compound  system  functional  remark  result
the reaction HF* + O* → OH* + F* on Mo(110) precovered with 6.2 O per nm²  1.12 nm² cell  r²SCAN+rVV10//rev-vdW-DF2  the same calculation in rev-vdW-DF2 missed its lab check on clean surfaces' barriers  activation energy relative to the separately adsorbed reactants 0.07 eV; reverse E_a relative to isolated adsorbed products 0.87 eV; coverage-induced shift of the transition-state energy from its clean-surface value, both relative to the gas phase 0.26 eV
step in which adsorbed CHCHCCH and adsorbed O react to give adsorbed CHCHCC and adsorbed OH on Ru(10-15)  -  r²SCAN+rVV10//rev-vdW-DF2  the same calculation in rev-vdW-DF2 missed its lab check  activation energy relative to the separately adsorbed reactants 1.46 eV